We ran r2SCAN+rVV10 on a film of rhombohedral SmSI(0001) on monoclinic Te2O5(100) and found that its work of separation per unit area is 0.381 J/m^2, its shortest interatomic distance across the interface is 2.29 Å and its interface dipole is -1.10 eV.
When P4/mbm KAlF4(001) on R-3c Al2O3(01-12) is calculated with r2SCAN+rVV10, the work of separation per unit area is 0.436 J/m^2, the shortest interatomic distance across the interface is 2.44 Å and the interface dipole is -2.29 eV.
When a film of cubic Cu(111) on monoclinic Ga2O3(100) is calculated with r2SCAN+rVV10, the shortest interatomic distance across the interface is 2.25 Å and the interface dipole is 0.479 eV.
We ran r2SCAN+rVV10 on a film of trigonal Ba3MgNb2O9(0001) on hexagonal ZnO(11-20) and found that its work of separation per unit area is 1.31 J/m^2, its shortest interatomic distance across the interface is 1.98 Å and its interface dipole is -2.42 eV.